First-principles data

[As(C6H4O2)(OH)4]- (solvent: water), octahedral, singlet, ligand bound by 2 phenolic O; ligand, in any protonation state: catecholate by B3LYP-D4/C-PCM with 12 explicit outer waters -> mean bond length from As to the ligand's phenolic O 1.916 Å, mean bond length from As to hydroxide 1.826 Å, number of hydrogen bonds donated to the outer waters 4, number of hydrogen bonds accepted from the outer waters 7